Simulation summary

We ran r2SCAN with HSE06's opening on amorphous SiO2/largely crystalline HfO2 with a layer of Li-Sc oxide containing 50% Li and 50% Sc (remark: a learned potential made the glass) and found that its calculated band gap of the slab is 4.931 eV. We ran r2SCAN+rVV10 on Fd-3m LaRu2(110) on Pm-3m VTc(110) and found that its work of separation per unit area is 4.89 J/m2, its shortest nearest-neighbour distance across the interface is 2.32 Å and its contact potential difference Φ(LaRu2) − Φ(VTc) is -1.12 eV. We ran r2SCAN with hybrid band edges on the InGaAs2/a-Sc0.7Si0.3O1.65 interface (remark: a learned potential made the glass; this method failed its lab check) and found that its conduction-edge offset (barrier for electrons) is 3.432 eV and its valence-edge offset (barrier for holes) is 2.887 eV. When Pnma Ni2Si(101) on Pnma CoB(110) is calculated with r2SCAN+rVV10, the work of separation per unit area is 4.33 J/m2, the shortest nearest-neighbour distance across the interface is 1.90 Å and the contact potential difference Φ(Ni2Si) − Φ(CoB) is -0.49 eV.